formula; symmetry; case; theory; remark; Eb(solute–vacancy), with Eb > 0 for attraction [eV]
hexagonal Ta₂AlC; P6₃/mmc; Zn diffusion via vacancies, Al-site substitutional–vacancy pair, vacancy also on the Al site; PBEsol on r2SCAN geometries; not checked against measurements; -0.05
cubic platinum dialuminide; Fm-3m; Mn diffusion via vacancies, Al-site substitutional–vacancy pair, vacancy also on the Al site; DFT (r2SCAN); not checked against measurements; 0.00
hexagonal tantalum nitride; P-6m2; Ir diffusion via vacancies, N-site substitutional–vacancy pair, vacancy also on the N site; PBEsol on r2SCAN geometries; not checked against measurements; 1.29
trigonal Ni₂Al₃; P-3m1; Na diffusion via vacancies, Al-site substitutional–vacancy pair, vacancy also on the Al site; optB86b-vdW on r2SCAN geometries; "not checked against measurements; the host rearranges differently round the pair and the lone vacancy"; 1.26